Calculated properties

wurtzite CdTe (space group P63mc), Ga substituting for Cd, 5.56% Ga
functional: r²SCAN
lattice constant a: 4.632 Å
lattice constant c: 7.597 Å
mean distance from the doped site to its 4 nearest neighbours: 2.796 Å
change in volume per atom: -0.004 %

SnSi2 (100) (space group I-4m2), H-capped slab of thickness 6.2 Å
functional: HSE06@PBE
ionization energy: 5.0 eV

alpha-cristobalite silicon(IV) oxide (space group P4_12_12), Ga at the Si position, 1/8 substitution
functional: PET-OMat-S (machine-learned potential)
substitution energy: 5.7 eV

LiNb2O5 (010) (space group Pmmn), 6.1-Å-thick slab
functional: GGA-PBE
work function: 3.1 eV